Calculations on substrate-free 1L 2H-WS2 with one Hf adatom with dielectric-dependent range-separated hybrid r2SCAN yield an equilibrium charge state at midgap of 1 e, a stable charge state, max. of 2 e and a most negative stable charge state of -1 e. Calculations on F_S + V_S (same atomic plane) in a free-standing 2H-MoS2 ML with DFT-HSE06 yield an equilibrium charge state at midgap of 0.00 e, a stable charge state, max. of 1 e and a most negative stable charge state of -1 e. Calculations on substrate-free 1L 2H-WSe2 with one Mg adatom with rev-vdW-DF2 yield an equilibrium charge state at midgap of 0.00 e.